Simulation summary

Within hybrid DFT (HSE06), the Mg_Si–H_i complex in beta-silicon nitride (N↑ − N↓ equivalent to 1 μB at q = 0 and 0 μB at q = -1, higher-lying local minimum at q = 0) is found to have a transition level above valence band (0/-1) of 0.49 eV and a transition level below conduction band (0/-1) of 5.27 eV.
Within hybrid DFT (HSE06), the F_C–F_i complex in 4H-silicon carbide in P6_3mc (at the k site of C, total magnetic moment 1 μ_B for q = +1 and 0 μ_B for q = 0) is found to have a transition level above valence band (+1/0) of 2.72 eV and a transition level below conduction band (+1/0) of 0.42 eV.
As on Si's site next to As on Si's site in diamond cubic Si in Fd-3m (net spin 1 μB at charge +1 and 0 μB at charge 0) was studied in HISS (remark: it has rearranged away from the named sites; the pair isn't bound at some charges; this method missed its lab check), where its transition level above valence band (+1/0) equals 1.09 eV and its transition level below conduction band (+1/0) equals 0.33 eV.
The K_Al defect in aluminum nitride (AlN) (spin magnetic moments of 0 and 1 μB in charge states +2 and +1, respectively) was studied in DD-r²SCAN (remark: the spin is unsure; may be a broken-symmetry spin state), where its transition level above valence band (+2/+1) equals 1.18 eV and its transition level below conduction band (+2/+1) equals 5.47 eV.
Within DFT (r2SCAN), the V_O–H_i complex in HZO (HfZrO4) in Pc (O site, 2 Hf + 2 Zr neighbours at a mean 2.19 Å, net moment 1 μB at charge 0 and 0 μB at charge -1, metastable form at charge 0) (remark: one charge is never the lowest (negative U); this method missed its lab check) is found to have a transition level above valence band (0/-1) of 3.99 eV and a transition level below conduction band (0/-1) of 0.48 eV.
Within r²SCAN with HSE06 band edges, interstitial Si in ZrO2 in Pca21 (remark: a lower state may be missing; the host's gap may be too narrow; the guest may have taken a host atom's site) is found to have a transition level above valence band (0/-4) of 4.80 eV and a transition level below conduction band (0/-4) of 0.70 eV.
Within G0W0@r²SCAN + r²SCAN relaxation energies, the Ir_Ba defect in tetragonal perovskite BTO (remark: the perfect host is probably unstable at 0 K; spin-orbit coupling matters here, and is left out; less sure for a partly filled d or f shell; an unsure finite-size correction; a charge may not be stable; the host's gap is unsure; not converged with the cell's size; not checked against measurements) is found to have a transition level above valence band (+5/+4) of 0.46 eV.